Computed values

Within VASP (PBEsol, Makov-Payne), AlGaN with 86% Al content doped with 10^19 cm⁻³ of silicon and grown at 750 °C under Δμ(N) = −1 eV is found to have a log10 electron carrier concentration (cm^-3) of 17.56, a common logarithm of the number of immobile negative charges per cubic centimetre of 17.73 and a supersaturation of the n-type dopant of 0.390 eV.